CuAl2 [I4/mcm], free-standing 0.57 nm thick (110) film, 5 atomic layers, symmetric Al termination, as-cut d12 = 1.35 Å to the subsurface Al layer, T = 300 K, I ∥ [001]; r²SCAN (remark: not checked against measurements); width-normalised Sharvin conductance GSh/W 6.50 G₀/nm; Sharvin conductance per unit area 0.891 ×10¹⁵ S/m²; ballistic G/A as a fraction of the bulk value 0.799; σ/σ_bulk (same constant τ) 0.475
α-cristobalite SiO2(101) with 4.9 single silanols per nm², C atom (in C2H7HfO3; bonded to 3 H and O; one of 2 alike) of the adsorbed product of the step O-Hf(OMe)3* + H2O → O-Hf(OH)(OMe)2* + MeOH (earlier: Hf(OMe)4 monomer binds at O-H and loses OMe as MeOH), coverage 0.61 per nm²; HSE06 ΔSCF on r2SCAN+rVV10 geometries (remark: not checked against measurements; the product may have lower forms); shift in carbon 1s binding energy from that of C bonded to 3 H and O in vapor-phase hafnium tetramethoxide -0.07 eV
one N atom replacing one O atom in a-InGaZnO4 cooled at a rate of 3 K ps⁻¹, charge +1, as N bonded to an O, with O bonded to Ga at 1.93 Å, and N bonded to Ga at 1.96 Å, Zn at 1.97 Å, In at 2.14 Å; r²SCAN (remark: a learned potential made the glass); R_O-N 1.509 Å; ω_max of the defect (harmonic, host fixed) 776 cm⁻¹; Bader charge on that O atom -0.85 e; Bader charge on that N atom -0.88 e
trifluoroacetylacetone (enol) adsorbed on Ru(0001), with a full layer of H in fcc hollows, adsorbed without dissociation, 0.99/nm²; vdW-DF2 (remark: not checked against measurements); ΔE_ads (negative means binding) -0.55 eV
free film of polar orthorhombic (Pmn21) HfO2, bare, from bulk and surface energies alone; r2SCAN+rVV10 (remark: this method missed its lab check; rough under about 2 nm); thickness below which it is more stable than the monoclinic (P21/c) phase (at that phase's density) 0.88 nm
substitutional F at the O site in a-InGaZnO with In:Ga:Zn = 1:1:2, charge +1, as a fluoride ion, with F bonded to Ga at 1.90 Å, Ga at 2.03 Å, In at 2.49 Å; r²SCAN (remark: a learned potential made the glass); ω_max of the defect (harmonic, host fixed) 473 cm⁻¹; Bader charge on that F atom -0.80 e
Σ83 (119)[1-10] symmetric tilt grain boundary in rock-salt TiN; r2SCAN + Landauer transport (remark: this method missed its lab check on pure metals' clean boundaries; may not be converged); RA product 1.71 fΩ m²; average electron reflection coefficient 66.3 %; area-normalised Landauer conductance, G/A 0.3872 ×10¹⁵ S/m²
ordered Hf0.5Zr0.5O2 [Pc], missing O atom (VO), polar orthorhombic phase, Hf and Zr in alternate (001) planes, charge -1, spin 1/2, on the O site with 2 Hf and 2 Zr at a mean 2.19 Å, about C1 symmetry, nucleus: Hf with 7 O at 2.04 to 2.23 Å, 3.93 Å from the atom with the most spin; r2SCAN on HSE06 geometries; net unpaired spin inside the atomic Voronoi polyhedron 0.005 electrons
cubic Y2O3 [Ia-3], Ge at the Y position (GeY), charge +1, on the Y site with 6 O at 2.25 to 2.33 Å, atom: O with 1 Ge at 1.82 Å and 3 Y at 2.50 to 2.55 Å, 1.8 Å from the defect; HSE06 ΔSCF on r2SCAN geometries (remark: such values missed their lab check); O 1s core-level shift relative to the perfect crystal 1.26 eV
Σ25(430)[001] symmetric tilt GB in fcc Cu; r²SCAN (remark: not checked against measurements; may depend on the cell's size); interfacial work of separation 3.14 J/m^2
H2 on Mo(110) precovered with 1.1 ethylbenzene molecules per nm², 1.75 nm² cell, PhEt: ethylbenzene; rev-vdW-DF2 (remark: it may split as it lands); nearest surface Mo distance from adsorbate H 1.91 Å; H-H bond length of the adsorbed species 0.87 Å
MoO2Cl2 adsorbed on Si(100)-(2×1), with one Cl on each dimer atom, coverage 0.85 per nm², reacted: MoO2Cl3 (with Cl from the surface, on Si); r2SCAN+rVV10 (remark: not checked against measurements; other products may be lower); adsorption energy with surface reaction, referenced to the gas-phase molecule (exothermic negative) -0.51 eV